First-principles data

Q: What does vdW-DF give for a free-standing 2D crystal of Ni2AsSe2 (two monolayers in the same orientation, selenium above selenium)?
A: The theoretical VBM–CBM gap is 0.0 eV.